{"compound": "gaseous TiCl(OMe)3⁻", "system": "doublet, anion of: chlorotrimethoxotitanium", "method": "ωB97X-D3(BJ)", "lowest Hirshfeld spin population on any one OMe ligand": 0.01, "maximum Hirshfeld spin population on a single methoxide ligand": 0.04}
{"compound": "gaseous BH(OMe)2⁺", "system": "doublet, cation of: dimethoxyborane", "method": "ωB97X-D3(BJ)", "lowest Hirshfeld spin population on any one OMe ligand": 0.06, "maximum Hirshfeld spin population on a single methoxide ligand": 0.90}
{"compound": "gaseous SnMe(OMe)3⁺", "system": "doublet, cation of: trimethoxo(methyl)tin", "method": "ωB97X-D3(BJ)", "lowest Hirshfeld spin population on any one OMe ligand": 0.01, "maximum Hirshfeld spin population on a single methoxide ligand": 0.97}
{"compound": "gaseous Si(OH)(OMe)3⁺", "system": "doublet, cation of: hydroxytrimethoxysilane", "method": "ωB97X-D3(BJ)", "lowest Hirshfeld spin population on any one OMe ligand": 0.03, "maximum Hirshfeld spin population on a single methoxide ligand": 0.86}
{"compound": "gaseous WO2(OMe)2⁻", "system": "doublet, anion of: dimethoxodioxotungsten", "method": "ωB97X-D3(BJ)", "lowest Hirshfeld spin population on any one OMe ligand": 0.07, "maximum Hirshfeld spin population on a single methoxide ligand": 0.08}
{"compound": "gaseous Si(NH2)(OMe)3⁺", "system": "doublet, cation of: aminotrimethoxysilane", "method": "ωB97X-D3(BJ)", "lowest Hirshfeld spin population on any one OMe ligand": 0.01, "maximum Hirshfeld spin population on a single methoxide ligand": 0.09}
{"compound": "gaseous SiH(OMe)2", "system": "name: hydridodimethoxosilicon", "method": "ωB97X-D3(BJ)", "lowest Hirshfeld spin population on any one OMe ligand": 0.10, "maximum Hirshfeld spin population on a single methoxide ligand": 0.11}